Relaxed structures from a DFT study of interstitial Ni at the perfect screw dislocation in GaP (F-43m)

They can include metastable forms and reference structures, such as a clean host or a free molecule. Learned potentials proposed many of the starting structures, and made any amorphous part.

The defect in the dipole's cell (Ga288NiP288, charge +1, net moment 1 μB), relaxed in r2SCAN:
577
Lattice="20.4179 -18.8984 1.9269 19.8643 18.8984 -1.9277 0 0 15.4207" pbc="T T T"
Ga 28.942 9.837 -0.934
P 13.306 8.978 -0.717
P 26.702 9.099 -0.725
Ga 13.303 6.617 -0.646
Ga 15.535 9.761 -0.582
P 15.547 12.128 -0.572
Ga 24.452 13.034 -0.574
P 17.795 5.885 -0.483
P 24.48 5.943 -0.54
Ga 20.016 6.692 -0.467
P 20.007 9.055 -0.511
Ga 22.233 9.862 -0.547
P 22.225 12.225 -0.491
Ga 17.77 12.933 -0.471
Ga 17.823 3.526 -0.34
P 17.756 15.293 -0.343
Ga 19.964 16.129 -0.295
Ga 39.18 0.399 0.003
P 19.867 18.483 -0.042
Ga 5.564 0.459 0.099
Ga 28.848 0.526 0.239
P 24.703 -3.514 0.379
Ga 13.575 -2.843 0.371
P 5.473 2.806 0.372
Ga 34.578 3.474 0.406
Ga 26.924 -2.696 0.466
P 32.37 2.6 0.591
Ga 7.699 3.553 0.611
Ga 11.348 -6.052 0.746
P 11.393 -3.734 0.665
P 7.697 5.924 0.714
P 29.223 -6.671 0.813
Ga 30.074 6.687 0.871
P 30.081 9.049 0.946
Ga 9.929 6.663 1.031
P 9.93 9.031 0.951
P 9.088 -6.7 1.075
Ga 31.44 -5.902 1.145
Ga 27.824 3.675 1.248
P 27.822 6.004 1.171
Ga 12.168 9.762 1.165
Ga 25.588 9.884 1.241
P 31.423 -3.488 1.256
P 12.235 2.678 1.297
P 14.436 5.855 1.326
P 25.59 12.25 1.309
Ga 14.394 12.826 1.334
Ga 16.663 6.649 1.422
Ga 23.362 6.726 1.395
P 16.657 9.014 1.369
P 23.358 9.088 1.365
Ga 18.882 9.817 1.417
P 4.556 -3.5 1.518
Ga 33.681 -2.878 1.471
Ga 6.769 -2.662 1.452
P 10.301 -0.552 1.505
P 25.624 2.797 1.522
Ga 14.451 3.49 1.471
P 21.14 5.917 1.468
P 18.873 12.182 1.463
Ga 21.097 12.99 1.461
P 18.947 2.74 1.623
Ga 21.161 3.556 1.607
P 21.064 15.35 1.613
Ga 12.439 0.352 1.848
Ga 25.581 0.427 1.829
Ga 35.807 0.464 1.816
P 23.403 -0.38 1.912
P 33.517 -0.352 1.879
Ga 2.199 0.422 1.927
Ga 19.026 0.387 1.9
P 16.821 -0.435 1.951
P 6.684 -0.324 2.006
P 19.231 -16.149 2.199
Ga 21.447 -15.33 2.216
P 21.334 -3.548 2.204
Ga 16.885 -2.792 2.192
Ga 23.547 -2.727 2.242
P 14.672 -3.605 2.317
P 35.74 2.752 2.303
Ga 4.361 3.586 2.312
P 21.418 -12.973 2.351
Ga 16.936 -12.248 2.395
Ga 23.642 -12.169 2.425
P 16.929 -9.886 2.448
Ga 19.156 -9.077 2.399
P 19.145 -6.716 2.352
Ga 14.682 -5.963 2.446
Ga 21.367 -5.906 2.356
P 14.705 -13.057 2.494
P 23.638 -9.806 2.454
P 25.868 -6.636 2.512
P 28.137 -3.478 2.526
Ga 10.197 -2.8 2.502
Ga 25.863 -8.999 2.584
P 8.823 2.885 2.625
Ga 31.203 3.503 2.644
Ga 12.455 -9.107 2.656
P 12.459 -6.752 2.67
Ga 28.107 -5.856 2.688
P 31.217 5.87 2.73
Ga 8.743 0.564 2.898
Ga 28.872 0.566 2.857
Ga 28.947 9.855 2.923
Ni 35.047 -1.514 3.026
P 11.076 5.869 3.024
P 32.577 -6.773 3.073
Ga 7.964 -5.862 3.062
P 28.956 2.885 3.131
Ga 11.077 3.495 3.123
Ga 26.706 6.74 3.148
P 13.296 9.014 3.143
P 26.71 9.1 3.142
P 7.987 -3.485 3.221
Ga 13.306 6.643 3.213
Ga 30.338 -2.781 3.257
P 24.482 5.949 3.317
P 20.006 9.049 3.343
Ga 15.527 9.788 3.278
Ga 22.231 9.856 3.308
P 15.519 12.163 3.308
Ga 24.451 13.025 3.276
Ga 24.499 3.589 3.438
P 17.788 5.875 3.372
Ga 20.011 6.686 3.387
P 22.224 12.218 3.363
Ga 17.747 12.962 3.392
P 34.813 -3.685 3.493
Ga 37.075 -2.897 3.533
Ga 3.414 -2.724 3.503
P 15.587 2.7 3.457
Ga 17.81 3.512 3.516
P 22.286 2.777 3.552
P 17.729 15.335 3.56
Ga 19.948 16.145 3.574
P 26.82 -0.325 3.743
P 3.263 -0.379 3.835
P 20.147 -0.407 3.849
P 36.9 -0.423 3.813
Ga 15.629 0.354 3.82
Ga 22.337 0.422 3.821
Ga 39.169 0.369 3.83
P 19.835 18.497 3.836
P 13.382 -0.459 3.921
Ga 5.446 0.428 3.919
Ga 32.551 0.425 3.951
P 22.562 -16.124 4.122
P 18.008 -3.581 4.132
Ga 20.219 -2.761 4.104
Ga 18.108 -15.361 4.157
P 24.695 -3.499 4.229
Ga 13.524 -2.809 4.224
P 5.485 2.798 4.229
P 18.071 -13.006 4.304
Ga 20.296 -12.2 4.288
P 20.284 -9.84 4.329
P 22.501 -6.672 4.308
Ga 18.03 -5.94 4.274
Ga 26.906 -2.663 4.294
P 30.436 -0.537 4.258
Ga 34.585 3.516 4.307
P 24.757 -12.954 4.359
Ga 15.813 -9.107 4.392
Ga 22.51 -9.034 4.366
P 15.81 -6.748 4.359
Ga 24.726 -5.863 4.396
Ga 13.585 -12.264 4.465
Ga 26.983 -12.168 4.531
P 13.589 -9.908 4.534
P 26.982 -9.809 4.535
P 11.278 -3.509 4.5
P 32.363 2.727 4.49
Ga 7.689 3.672 4.507
Ga 11.299 -5.903 4.594
P 7.682 6.003 4.583
P 29.228 -6.7 4.673
Ga 30.068 6.676 4.723
Ga 29.218 -9.063 4.756
P 9.939 9.046 4.81
P 30.077 9.04 4.795
P 9.08 -6.675 4.936
Ga 9.935 6.681 4.885
Ga 31.485 -6.053 5.007
P 27.838 5.929 5.038
P 31.527 -3.731 5.087
Ga 27.833 3.56 5.145
Ga 12.175 9.786 5.054
Ga 25.578 9.889 5.095
P 12.223 2.63 5.181
P 14.431 5.838 5.178
P 16.654 9.014 5.218
P 23.354 9.084 5.221
P 25.575 12.247 5.168
Ga 14.397 12.928 5.241
Ga 6.789 -2.699 5.28
Ga 14.445 3.466 5.334
P 21.136 5.918 5.323
Ga 16.657 6.645 5.274
Ga 23.358 6.722 5.251
Ga 18.88 9.821 5.268
P 18.872 12.188 5.311
Ga 21.099 12.996 5.311
P 4.563 -3.514 5.367
Ga 33.695 -2.843 5.421
P 25.612 2.807 5.378
Ga 8.715 0.521 5.516
P 18.946 2.74 5.473
Ga 21.16 3.559 5.458
P 21.075 15.358 5.463
P 33.771 -0.472 5.718
P 16.817 -0.442 5.747
Ga 19.012 0.384 5.724
Ga 25.699 0.461 5.651
P 6.576 -0.374 5.793
P 23.485 -0.365 5.764
Ga 2.188 0.424 5.809
Ga 35.914 0.402 5.828
Ga 12.351 0.316 5.917
Ga 16.877 -2.796 6.032
P 19.211 -16.171 6.053
Ga 21.436 -15.35 6.069
P 14.665 -3.613 6.141
P 21.347 -3.538 6.066
Ga 23.561 -2.714 6.104
P 21.412 -12.988 6.205
P 19.152 -6.708 6.212
Ga 21.375 -5.899 6.215
P 35.75 2.732 6.164
Ga 4.358 3.586 6.151
Ga 16.945 -12.231 6.257
Ga 23.637 -12.178 6.281
P 16.936 -9.873 6.309
P 23.629 -9.817 6.308
Ga 19.161 -9.068 6.258
Ga 14.679 -5.971 6.286
P 14.717 -13.026 6.361
Ga 25.858 -9.026 6.434
P 25.852 -6.662 6.361
P 28.084 -3.515 6.352
P 8.819 2.76 6.414
Ga 12.45 -9.111 6.478
P 12.451 -6.753 6.466
Ga 28.081 -5.879 6.53
Ga 31.164 3.528 6.541
Ga 10.197 -2.894 6.569
P 30.42 -0.568 6.559
P 31.2 5.888 6.599
Ga 28.942 9.839 6.777
Ga 7.944 -5.874 6.93
Ga 30.326 -2.894 6.895
P 10.288 -0.57 6.911
P 11.064 5.864 6.874
P 32.591 -6.751 6.992
Ga 11.038 3.496 6.952
Ga 26.698 6.747 6.977
P 13.308 8.981 6.994
P 26.703 9.099 6.985
P 7.948 -3.512 7.108
P 28.953 2.77 7.054
Ga 13.304 6.621 7.065
Ga 15.532 9.781 7.134
Ga 24.452 13.034 7.136
P 17.795 5.886 7.225
P 24.48 5.943 7.17
Ga 20.016 6.695 7.242
P 20.007 9.058 7.198
Ga 22.233 9.863 7.162
P 15.533 12.144 7.16
P 22.224 12.226 7.219
Ga 17.752 12.957 7.249
P 34.807 -3.609 7.336
P 15.613 2.708 7.317
Ga 24.494 3.583 7.31
Ga 37.011 -2.781 7.433
Ga 3.427 -2.715 7.352
P 22.278 2.775 7.404
Ga 17.824 3.527 7.369
P 17.734 15.318 7.393
Ga 19.947 16.139 7.423
Ga 32.473 0.329 7.566
Ga 22.327 0.42 7.646
P 3.343 -0.366 7.691
P 20.12 -0.403 7.691
P 26.714 -0.371 7.665
P 36.96 -0.431 7.724
Ga 15.789 0.364 7.671
Ga 39.157 0.394 7.737
P 19.875 18.493 7.678
P 13.639 -0.486 7.758
Ga 5.564 0.46 7.807
Ga 28.847 0.53 7.948
P 22.556 -16.121 7.982
Ga 18.103 -15.362 8.022
P 17.992 -3.574 7.984
Ga 20.206 -2.757 7.955
Ga 20.297 -12.202 8.142
Ga 18.021 -5.934 8.128
P 24.7 -3.514 8.089
Ga 13.576 -2.842 8.081
P 5.473 2.806 8.082
Ga 34.574 3.487 8.142
P 18.074 -13.008 8.158
P 24.759 -12.952 8.217
P 20.285 -9.843 8.184
Ga 15.804 -9.099 8.25
Ga 22.51 -9.038 8.222
P 15.797 -6.738 8.215
P 22.5 -6.678 8.165
Ga 26.921 -2.697 8.176
Ga 13.573 -12.242 8.329
Ga 24.725 -5.874 8.251
P 32.356 2.64 8.297
Ga 7.699 3.554 8.321
Ga 26.98 -12.148 8.415
P 13.571 -9.878 8.391
P 26.983 -9.792 8.403
P 11.394 -3.734 8.375
P 7.699 5.925 8.424
P 29.219 -6.678 8.524
Ga 11.349 -6.052 8.456
Ga 29.224 -9.049 8.613
Ga 30.072 6.694 8.591
Ga 9.931 6.668 8.74
P 9.936 9.035 8.661
P 30.08 9.054 8.661
P 9.088 -6.7 8.785
Ga 31.436 -5.907 8.865
P 27.821 6.006 8.884
Ga 12.175 9.778 8.875
P 31.416 -3.511 8.96
P 12.236 2.678 9.007
Ga 27.823 3.677 8.962
P 14.437 5.855 9.036
Ga 25.589 9.884 8.952
P 25.59 12.25 9.019
Ga 16.663 6.65 9.13
Ga 23.363 6.726 9.105
P 16.658 9.013 9.075
P 23.359 9.088 9.075
Ga 18.88 9.822 9.126
Ga 14.403 12.924 9.072
P 4.557 -3.5 9.229
Ga 33.657 -2.805 9.246
Ga 6.77 -2.663 9.162
P 10.302 -0.553 9.215
P 25.623 2.798 9.233
Ga 14.452 3.492 9.181
P 21.14 5.917 9.177
P 18.872 12.185 9.17
Ga 21.094 12.993 9.169
P 18.948 2.74 9.332
Ga 21.161 3.556 9.317
P 21.062 15.352 9.321
Ga 25.581 0.427 9.54
P 33.519 -0.454 9.551
P 23.403 -0.38 9.623
Ga 2.202 0.424 9.635
Ga 12.44 0.353 9.558
Ga 19.026 0.386 9.61
Ga 35.763 0.369 9.644
P 16.822 -0.435 9.661
P 6.686 -0.324 9.713
P 19.225 -16.152 9.915
Ga 21.441 -15.333 9.93
P 21.333 -3.548 9.915
Ga 16.886 -2.791 9.902
P 14.672 -3.604 10.028
Ga 23.545 -2.726 9.953
P 35.725 2.713 10.011
Ga 4.362 3.588 10.022
P 21.415 -12.975 10.063
Ga 16.935 -12.245 10.109
Ga 23.639 -12.171 10.136
Ga 19.156 -9.076 10.11
P 19.145 -6.715 10.062
Ga 21.367 -5.906 10.067
P 14.704 -13.047 10.208
P 16.93 -9.883 10.159
P 23.635 -9.808 10.165
P 25.863 -6.64 10.222
Ga 14.682 -5.962 10.157
P 28.123 -3.485 10.236
Ga 10.197 -2.801 10.212
Ga 25.86 -9.003 10.294
P 8.824 2.885 10.335
Ga 12.455 -9.104 10.369
P 12.46 -6.75 10.381
Ga 28.1 -5.862 10.396
Ga 31.209 3.499 10.353
P 31.218 5.868 10.445
Ga 8.744 0.564 10.608
Ga 28.875 0.566 10.562
Ga 28.948 9.855 10.638
P 11.077 5.869 10.734
P 32.598 -6.761 10.784
Ga 7.964 -5.863 10.773
P 28.959 2.885 10.842
Ga 11.077 3.496 10.833
P 7.987 -3.486 10.932
Ga 13.305 6.645 10.923
Ga 26.706 6.741 10.861
P 13.297 9.014 10.852
P 26.709 9.101 10.854
Ga 30.328 -2.803 10.953
P 24.482 5.949 11.028
P 20.007 9.046 11.049
Ga 15.53 9.786 10.984
Ga 22.231 9.855 11.017
P 15.529 12.149 11.007
Ga 24.451 13.026 10.985
P 34.818 -3.613 11.136
Ga 24.5 3.59 11.15
P 17.789 5.873 11.08
Ga 20.012 6.684 11.095
P 22.226 12.217 11.07
Ga 17.748 12.962 11.103
Ga 3.412 -2.723 11.213
P 15.587 2.7 11.166
Ga 17.81 3.511 11.225
P 17.722 15.327 11.25
Ga 37.028 -2.791 11.26
P 22.286 2.777 11.263
Ga 19.938 16.143 11.279
P 3.27 -0.378 11.541
P 36.966 -0.434 11.496
P 26.822 -0.325 11.453
Ga 15.628 0.354 11.53
Ga 22.337 0.422 11.531
P 19.858 18.499 11.537
P 13.381 -0.46 11.631
P 20.147 -0.406 11.559
Ga 5.451 0.428 11.627
Ga 32.574 0.354 11.622
Ga 39.172 0.392 11.551
P 22.564 -16.121 11.833
P 18.008 -3.581 11.843
Ga 20.219 -2.761 11.815
Ga 18.087 -15.374 11.873
P 24.692 -3.5 11.94
Ga 13.524 -2.81 11.935
P 30.436 -0.555 11.947
P 5.487 2.799 11.938
P 18.065 -13.015 12.014
Ga 20.29 -12.204 11.999
P 20.281 -9.843 12.039
P 22.499 -6.673 12.019
Ga 18.03 -5.939 11.985
Ga 26.902 -2.662 12.003
Ga 34.589 3.502 11.998
P 24.758 -12.953 12.069
Ga 15.813 -9.106 12.103
Ga 22.507 -9.035 12.076
P 15.81 -6.748 12.069
Ga 24.724 -5.864 12.106
Ga 13.584 -12.26 12.18
Ga 26.983 -12.168 12.24
P 13.589 -9.906 12.247
P 26.982 -9.809 12.245
P 11.278 -3.509 12.211
P 32.376 2.677 12.177
Ga 7.69 3.672 12.217
Ga 11.299 -5.903 12.305
P 7.683 6.003 12.293
P 29.226 -6.702 12.382
Ga 30.072 6.666 12.437
Ga 29.218 -9.064 12.463
P 9.939 9.046 12.519
P 30.079 9.034 12.509
P 9.08 -6.675 12.649
Ga 9.936 6.681 12.595
Ga 31.485 -6.059 12.706
P 27.839 5.927 12.75
P 31.53 -3.739 12.79
Ga 12.175 9.783 12.762
Ga 25.577 9.889 12.806
P 12.223 2.629 12.891
Ga 27.837 3.558 12.854
P 14.43 5.836 12.887
P 16.658 9.004 12.923
P 23.353 9.084 12.932
P 25.574 12.247 12.878
Ga 14.406 12.901 12.927
Ga 6.789 -2.699 12.99
Ga 14.444 3.465 13.044
P 21.135 5.918 13.033
Ga 16.658 6.639 12.984
Ga 23.357 6.722 12.962
Ga 18.884 9.812 12.976
P 18.881 12.175 13.012
Ga 21.104 12.993 13.019
P 4.564 -3.514 13.075
Ga 33.711 -2.856 13.071
P 25.614 2.807 13.09
Ga 8.715 0.521 13.226
P 18.946 2.74 13.184
Ga 21.159 3.559 13.168
P 21.077 15.355 13.164
P 33.789 -0.504 13.41
Ga 19.012 0.384 13.434
Ga 25.7 0.461 13.36
P 6.576 -0.373 13.504
P 16.817 -0.442 13.457
P 23.485 -0.365 13.474
Ga 2.201 0.425 13.517
Ga 35.933 0.373 13.473
Ga 12.351 0.316 13.627
Ga 16.876 -2.796 13.742
P 19.225 -16.156 13.762
Ga 21.441 -15.339 13.778
P 21.346 -3.538 13.778
Ga 23.56 -2.713 13.816
P 21.417 -12.98 13.916
P 19.151 -6.709 13.923
Ga 21.374 -5.899 13.926
P 14.665 -3.613 13.851
P 35.756 2.708 13.854
Ga 4.361 3.588 13.861
Ga 16.94 -12.236 13.965
Ga 23.64 -12.173 13.991
P 16.934 -9.876 14.019
P 23.631 -9.814 14.019
Ga 19.16 -9.07 13.968
Ga 14.679 -5.972 13.997
P 14.714 -13.037 14.071
Ga 25.86 -9.023 14.143
P 25.852 -6.661 14.071
P 28.085 -3.516 14.062
P 8.818 2.76 14.125
Ga 12.45 -9.112 14.189
P 12.451 -6.753 14.177
Ga 28.081 -5.879 14.238
P 30.408 -0.574 14.246
Ga 31.18 3.487 14.234
Ga 10.196 -2.894 14.28
P 31.208 5.859 14.308
Ga 7.944 -5.874 14.641
Ga 30.33 -2.897 14.59
P 10.288 -0.57 14.621
P 11.062 5.862 14.584
P 32.592 -6.753 14.697
Ga 11.037 3.495 14.663
Ga 26.698 6.746 14.686
P 7.947 -3.511 14.819
P 28.959 2.763 14.763
P 34.828 -3.636 14.997
P 15.612 2.707 15.028
Ga 24.494 3.583 15.02
Ga 37.026 -2.792 15.128
Ga 3.429 -2.716 15.06
P 22.278 2.776 15.115
Ga 32.471 0.29 15.219
P 3.345 -0.367 15.404
P 20.12 -0.403 15.402
P 26.714 -0.372 15.375
P 36.986 -0.429 15.383
Ga 15.789 0.364 15.381
Ga 22.327 0.42 15.356
P 13.638 -0.487 15.468
P 22.561 -16.118 15.69
Ga 18.103 -15.364 15.724
P 17.992 -3.575 15.695
Ga 20.205 -2.757 15.666
Ga 18.02 -5.935 15.839
P 18.073 -13.01 15.867
P 24.762 -12.949 15.927
Ga 20.296 -12.202 15.851
P 20.285 -9.843 15.894
Ga 22.51 -9.037 15.932
P 15.796 -6.74 15.926
P 22.501 -6.677 15.875
Ga 13.573 -12.25 16.033
Ga 15.803 -9.102 15.959
Ga 24.726 -5.873 15.962
Ga 26.982 -12.146 16.125
P 13.57 -9.884 16.102
P 26.986 -9.788 16.113
Ga 29.228 -9.046 16.322
